First-principles data

* SiH₄ on a distorted clean cubic TaN(100) surface, molecular adsorbate, areal density 0.65 nm⁻²: r2SCAN+rVV10 (remark: distant slab atoms move, so it may depend on the cell's size; the thin slab distorts; the surface is metastable, as it has a lower form; at best metastable, as a reacted form is lower in r2SCAN+rVV10) shortest bond length between an H atom of the adsorbate and an Ta atom of the surface 1.97 angstrom, shortest bond length between an Si atom of the adsorbate and an N atom of the surface 1.74 angstrom, largest Δr(Si–H) upon adsorption 0.217 angstrom
* H interstitial in amorphous In-Ga-O (In:Ga = 2:1), averaged across sites: HSE06 + transition-state theory with r2SCAN prefactors (remark: a learned potential made the glass; not checked against measurements; in r2SCAN it would probably ionise first at some sites) log10(k/s⁻¹) of the lowest-barrier metal-to-metal H hop at 100 °C, q = -1 2.6, log10(k/s⁻¹) of the lowest-barrier metal-to-metal H hop at 250 °C, q = -1 5.7, log10(k/s⁻¹) of the lowest-barrier metal-to-metal H hop at 400 °C, q = -1 7.3
* the gas-phase dissociative ionization e⁻ + Ir(SiH3)(CO) → Ir(CO) + SiH3⁺ + 2 e⁻: r2SCAN-D4//ωB97X-D3(BJ) (remark: not checked against measurements; includes a large, rough spin-orbit shift) thermodynamic threshold (T = 0 K) 11.19 eV
* gas-phase reaction Y(NMe2)3 → YH(NMe2)2 + MeN=CH2: ωB97M(2)//PBE0-D3(BJ) (remark: not checked against measurements; the saddle lies below the separated products) one-step activation enthalpy at 298 K 102.9 kJ/mol
* a-InGaO (In:Ga = 1:2), Ga atom (bonded to 4 O and 1 H; to 4 O without the defect; 1.94 Å from the defect) at interstitial H (charge -1; as H on metal; nearest metals In at 1.8 Å, Ga at 1.9 Å, Ga at 3.2 Å, In at 3.3 Å and Ga at 3.7 Å): HSE06 on r2SCAN geometries (remark: such values missed their lab check; a learned potential made the glass; usually not the lowest form at this charge) C_Q (e²qQ/h) of ⁷¹Ga 12.7 MHz
* α-cristobalite SiO2(101) with 4.9 single silanols per nm², ordered monolayer of the silanetriol C11H26O3Si (O-H* + R-Si(OH)3 → O-Si(OH)2R* + H2O, R = undecyl), 4.9 molecules per nm², 2 per cell: rev-vdW-DF2 (remark: not checked against measurements; the silanes aren't cross-linked) reaction energy per molecule relative to the uncoated surface and gas-phase molecules (negative = favorable) -1.47 eV, grafting energy per unit area from the vapour onto the ungrafted surface (negative = favourable) -7.2 eV/nm²
* C-type O₃Y₂, N-on-O substitution (N_{O}), charge +2, spin 1/2, about C1 symmetry, nucleus: Y with 5 O at 2.17 to 2.28 Å and 1 N at 2.55 Å, 2.55 Å from the atom with the most spin, mean of 2 alike: DD-PBE0 on HSE06 geometries atomic spin population (Voronoi partitioning) 0.018 electrons
* gas-phase reaction [GeMe2]2 → 2 GeMe2: PBE0-D3(BJ) (remark: not checked against measurements; a structure keeps a stray imaginary mode) Δ_dissH(298 K) 167.3 kJ/mol, entropy change of the reaction at 298 K and 1 bar 173 J/(mol K)
* beta-N₄Si₃, O–vacancy complex (O_{N}–V_{N}), charge +1, spin 1/2, on the N site with 3 Si at a mean 1.73 Å and the N site with 3 Si at a mean 1.74 Å, about Cs symmetry, nucleus: Si with 2 N at 1.76 Å, with the most spin: DD-PBE0 on HSE06 geometries (remark: this charge is never the stable one; the isotropic part lacks core polarization) isotropic ²⁹Si hyperfine parameter A_iso 64.5 MHz, anisotropic part b of the silicon-29 hyperfine interaction (where A∥ = a + 2b) -31.8 MHz
* SiO2 on the polar faces of 4H-SiC, C atom (bonded to 4 Si at 1.86 to 1.90 Å; 3.1 Å from the defect's centre; 6.4 Å into the 4H-SiC from the interface at the Si face (0001) of 4H-SiC) at Si on C's site (charge 0; 6.4 Å into the 4H-SiC from the interface at the Si face (0001) of 4H-SiC) in a stack: r2SCAN ΔSCF on HSE06 geometries (remark: atoms' shifts narrowly missed their lab check; one small model of the interface) C 1s BE shift vs. the same atom without the defect -0.05 eV
* V_O–2F complex near the interface of a-Al₂O₃ on a-InGaZnO₄, distance from interface 2 into the amorphous InGaZnO₄: 2.5 Å: HSE06 (remark: one site in one model; a nearby site is lower; a lower state of another sort isn't counted; a lower structure may be missing; not checked against measurements) binding energy (positive if bound) relative to 2 separate atoms of interstitial F 6.3 Å into the amorphous InGaZnO₄, Fermi level at the VBM of amorphous InGaZnO₄ -3.09 eV, BE (positive if bound) vs. 2 separate interstitial F 6.3 Å into a-InGaZnO₄, E_F at the a-InGaZnO₄ gap centre 2.15 eV
* 3C-CSi, Si-site vacancy (V_{Si}), lowest-energy configuration for each charge state: r²SCAN (remark: not checked against measurements) triply degenerate eigenvalue of the elastic dipole tensor (q = -1, E_F = E_v, > 0 for dilatation of the crystal) 3.5 eV
* aluminum and tungsten co-doped Hf₀.₅Zr₀.₅O₂, monoclinic P21/c polymorph, 6.25% and 3.12% of cation sites respectively, fully relaxed, single Zr₁₅Hf₁₄Al₂WO₆₄ SQS: HSE06 (remark: not checked against measurements) mean optical dielectric constant 4.38
* aqueous conversion of [In(C6H4N3)(H2O)6]²⁺ (pentagonal bipyramidal, singlet, ligand bound by 1 ring N) to [In(C6H5N3)(OH)(H2O)4]²⁺ (octahedral, singlet, ligand bound by 1 ring N, protonated at ring N), balanced by liquid water; ligand, in any protonation state: benzotriazole: ωB97M-V/SMD//B3LYP-D4 with no outer waters (remark: not checked against measurements) standard Gibbs energy change at 25 °C -21.1 kJ/mol
* gaseous Ta(O)Me2⁻, singlet, anion of: dimethyloxotantalum: ωB97X-D3(BJ) zero-point energy 1.894 eV
* polar orthorhombic HfO₂ whose cation sites are 12.5% La and 6.25% Ce, with 3.12% of the O sites vacant to compensate, zero stress, single Hf₂₆La₄Ce₂O₆₂ SQS cell, homogeneous polarization switching with polar and spacer layers interchanged: r2SCAN+rVV10 (remark: this method missed its lab check; the polar phase is strongly distorted; real films switch at far lower fields) intrinsic coercive field from max. dE/dP along the path, forward switching 9.3 MV/cm, E_c (intrinsic, max. path slope, backward) 7.2 MV/cm
* reaction Ti(N(CH3)2)2Cl2* + H* → Ti(N(CH3)2)Cl2* + HN(CH3)2* on N/Ti-terminated TiN(100): harmonic transition-state theory on RPBE//rev-vdW-DF2 (remark: the saddle is only one stage's, and another may be higher; DFT didn't follow the whole path) base-10 logarithm of the per-site forward rate constant in s⁻¹ at 200 °C and unit coverages 2.4, base-10 logarithm of the per-site forward rate constant in s⁻¹ at 300 °C and unit coverages 4.4, base-10 logarithm of the per-site forward rate constant in s⁻¹ at 400 °C and unit coverages 5.9, log₁₀(k_−1/s⁻¹), reverse step, per site with θ = 1 for each reacting adsorbate, T = 300 °C 3.9
* the gas-phase dissociation GaH2(SiMe3) → GaH2 + SiMe3: PBE0-D3(BJ)//ωB97X-D3(BJ) (remark: not checked against measurements) dissociation energy at 0 K 2.86 eV
* boron-doped AlN, rocksalt phase, doping level 20.8% of cation sites, fully relaxed, single Al₃₈B₁₀N₄₈ SQS: r2SCAN+rVV10 effective coordination number around Al 5.4, mean bond length around Al 1.996 angstrom, effective coordination number around B 3.0, mean bond length around B 1.495 angstrom, effective coordination number around N 3.4, mean bond length around N 1.755 angstrom
* polar orthorhombic (Pca21) ZrO2 with Ti on 12.5% of the cation sites, stress-free, one quasi-random Zr28Ti4O64 cell: r2SCAN+rVV10 mean Bader charge on Ti atoms 2.36 e, mean Bader charge on Zr atoms 2.69 e, mean Bader charge on O atoms -1.32 e
* amorphous InGaZnO4 (cooled at 270 K/ps), In atom (bonded to 5 O; to 6 O without the defect; 3.46 Å from the defect) at an O vacancy holding two H (charge +2; as one H on metal and a hydroxyl; the missing O was bonded to 2 In and 1 Ga; nearest metals Ga at 1.8 Å, In at 2.4 Å, Zn at 2.9 Å, In at 3.0 Å and In at 3.7 Å): HSE06 on r2SCAN geometries (remark: such values missed their lab check, which had only other elements; a learned potential made the glass) nuclear quadrupole interaction constant C_Q(¹¹⁵In) 218 MHz
* an O vacancy holding two H in amorphous In2O3, mean over sites: HISS + transition-state theory with r2SCAN prefactors (remark: a learned potential made the glass; not checked against measurements; in r2SCAN it would probably ionise first at some sites) log10(k/s⁻¹) of the lowest-barrier metal-to-metal H hop at 100 °C, q = 0 3.3, log10(k/s⁻¹) of the lowest-barrier metal-to-metal H hop at 250 °C, q = 0 6.0, log10(k/s⁻¹) of the lowest-barrier metal-to-metal H hop at 400 °C, q = 0 7.5
* elementary step *HI → *H + *I on the Al/Sc-terminated (111) surface of Al₃Sc: rev-vdW-DF2 (remark: not checked against measurements) reaction energy with each species adsorbed separately -1.83 eV
* ordered Hf₀.₅Zr₀.₅O₂ [#7], Mg–H complex (Mg_{Hf}–Hᵢ), ordered alloy, ground-state structure in each charge state: HSE06 (remark: the pair may not be bound; not checked against measurements) formation enthalpy change ΔH_f of the defect (q = -3, E_F = E_VBM) at -1.5% hydrostatic volumetric strain 129 meV, formation enthalpy change ΔH_f of the defect (q = -3, E_F = E_VBM) at +1.5% hydrostatic volumetric strain -122 meV, ΔE_form (-2% biaxial strain, (001) plane, q = -3, E_F at VBM) 19 meV, ΔE_form (+2% biaxial strain, (001) plane, q = -3, E_F at VBM) -108 meV, ΔE_f (q = -3, E_F = E_VBM) at -1% strain under uniaxial stress along [100] -71 meV, ΔE_f (q = -3, E_F = E_VBM) at +1% strain under uniaxial stress along [100] 56 meV
* AlN(10-10), with one NH2 on each top Al and one H on each top N, cell's unreacted N-H bonds (12, held in place) around the step N-H* + SiMe3(NMe2) → N-SiMe3* + HNMe2, 0.9 nm² cell: PBEsol Born charges (remark: not checked against measurements; the product may have lower forms; rough, from few k-points) total IR intensity of their stretching modes after the reaction step (electric field normal to the surface) 92 km/mol
* Cl2 adsorbed on Mo(110), with half a layer of O in threefold hollows (2×1), coverage 0.89 per nm², reacted: split into 2 × Cl (on Mo), 1 Cl-Cl bond opened: RPBE shortest bond length between an Cl atom of the adsorbate and an Mo atom of the surface 2.50 angstrom
* Si₂N₂O glass, reaction Si-O + HF → Si-F + H-O of one molecule with one Si-O bond, one representative site, d(Si–O) = 1.64 Å, ∠Si–O–Si = 122°, attacked Si bound to 1 O + 3 N, leaving O to 2 Si: rev-vdW-DF2 on r2SCAN+rVV10 geometries (remark: barely checked against measurements; a learned potential made the glass; other bonds change too; probably about 0.2 eV too low, to judge by coupled cluster on molecules; the highest of 2 saddles; the attacked bond doesn't fully break; a higher saddle may lie on the way) barrier height ΔE‡ relative to the infinitely separated molecule and glass 1.46 eV, activation energy E_a from the lowest-energy pre-reaction state at the bond 1.36 eV
* ZrB₂ (zirconium boride) [#191], vacancy-mediated migration of W, occupying the Zr lattice site, associated with a missing Zr atom: RPBE on r2SCAN geometries (remark: not checked against measurements; activation energies built on it missed their lab check) E_m in the (001) plane 6.59 eV, upper-bound activation energy for migration in three dimensions 8.06 eV, highest saddle-point energy for solute jumps, relative to the most stable solute–vacancy pair 6.59 eV
* amorphous phase of In-Ga-Zn-O with 3:1:2 cation stoichiometry, O atom (bonded to 1 In, 1 Ga and 1 Zn at 1.83 to 2.21 Å), quenched structure 1, no defects: r²SCAN (remark: such values missed their lab check; a learned potential made the glass) oxygen-17 quadrupolar coupling C_Q 3.08 MHz, asymmetry parameter of the nuclear quadrupole interaction 0.52
* Mo/MoO₂/Mo sandwich with bcc (110) leads and ~4 Å of melt-quenched MoO₂, mean over 3 small models, layers listed bottom up, close-packed rows aligned: r²SCAN (remark: this method missed its lab check; a learned potential made the glass; the film has reacted with the leads; it has moments that may be an artifact) rigid work of separation at the weakest rigid cut 2.57 J/m², work of separation after relaxation at the weakest rigid cleavage plane 0.803 J/m²
* Co(CH₂CHCH₂)(CO)(ads) → Co(CH₂CHCH₂)(ads) + CO(ads) on CoSi₂(111) with Si termination: optB88-vdW//rev-vdW-DF2 (remark: this method puts whole depositions too far uphill) reaction energy with each species adsorbed separately -0.34 eV
* amorphous Al2SiO5, reaction Al-O + HF → Al-F + H-O of one molecule with one Al-O bond, at one 1.8 Å bond picked as typical, with the attacked Al bonded to 4 O, and the leaving O to 3 Al at angles of 123° and 127° to the bond: PBE0-D3(BJ) on r2SCAN+rVV10 geometries (remark: a learned potential made the glass) theoretical HOMO–LUMO gap at Γ of the initial molecule-free cell 6.47 eV